Computed values

1. gaseous V(SMe)4, name: tetrakis(methanethiolato)vanadium: ωB97X-D3(BJ) V-S distance (center to ligand) 2.190 Å, smallest S-V-S angle 109 degrees, largest S-V-S angle 110 degrees